Computed values

Al2TiHf3C2 (#156) by r2SCAN meta-GGA => density of electronic states g(E) within roughly 0.2 eV on either side of the Fermi level 0.301 states/eV per atom
In2PAs (#115) by r2SCAN meta-GGA => average volume per atom 27.1 Å3/atom
Tl2Ga2Se3Te (P3m1) by SevenNet-0+D3(BJ) (machine-learned potential) (remark: without LO-TO splitting) => maximum zone-center phonon frequency (no LO-TO splitting) 211 cm⁻¹
SiAsCl (#46) by r2SCAN+D3(BJ) => hole eff. mass (directional harmonic avg.) 1.530 m₀